Calculated properties

Calculations on TiMo₄ (space group I4/m, No. 87) with DFT (r2SCAN) yield a calculated energy band gap of 0.00 eV.
Calculations on NbV₅C₃ (space group C2/m, No. 12) with DFT (r2SCAN) yield a heat of formation of -0.47 eV atom⁻¹.
Calculations on interstitial helium (Heᵢ) in Mo₄N₃ (space group Imm2, No. 44) with DFT (r2SCAN) yield a binding energy for single-He insertion of -4.92 eV, a partial atomic volume of a single added He atom of 6.1 Å3 and a Δμ_tot of the cell upon incorporation of a single He atom of 0.00 Bohr magnetons.
Calculations on anti-K2NiF4-type Ca₄P₂O with hybrid DFT (HSE06) yield a calculated direct band gap of 2.30 eV.
Calculations on alpha-Co₂Si with DFT-PBEsol yield a bulk modulus of 253 GPa.
Calculations on τ-boride Ni₂₀AlB₁₄ with DFT (r2SCAN) yield a bulk modulus of 270 GPa.
With DFT (r2SCAN), we obtain for the (11-22) surface of RuB (space group P-6m2) a work function φ of 4.36 eV.
With DFT (r2SCAN), we obtain for a dilute Cu solute in ZrFe₃ (space group P6₃/mmc, No. 194) a copper heat of solution of 0.25 eV, an enthalpy of solution of Cu at saturation of 0.32 eV, a change in supercell volume due to one Cu atom of 0.6 Å3 and an enthalpy of solution at saturation relative to that from the pure element of 0.07 eV.
With DFT (r2SCAN), we obtain for the (105) surface of C11b NbSi2 (space group I4/mmm) a work function φ of 4.35 eV. As measured, NbSi2 (P6222) has a work function of 4.34 eV.
With r2SCAN+rVV10, we obtain for InSnF₃ (space group Cm, No. 8) a magnetization M of 0.00 μ_B/atom.
Calculations on Ti₂NbO₆ (space group P3̄1m, No. 162) with DFT (r2SCAN) yield a largest atom-resolved magnetic moment of 0.25 Bohr magnetons, a spontaneous magnetization of 0.12 T, an absolute DOS spin polarization at EF of 91 % and a FM stabilisation energy against the most favourable competing order of 10 meV per magnetic atom.
With HSEsol, we obtain for MgTe2O5 (space group Pbcn) a magnetization M of 0.00 μ_B/atom.